Calculated properties

At the r2SCAN+rVV10 level, a surface O atom (bonded to 2 Al, and to Ti of the adsorbate; 0.1 Å above the adsorbate-free surface's top heavy atom; one of 2 alike) beside reacted TiCl4 (split into Cl3Ti (on Al and O) and Cl (on Al)) on bare amorphous Al2O3 (coverage 0.90 per nm²) (remark: one small patch, and a learned potential made the glass; other products may be lower) shows a shortest bond length O-Al of 1.77 Å, a longest bond length O-Al of 1.88 Å and a bond length O-Ti (to the adsorbate) of 1.99 Å.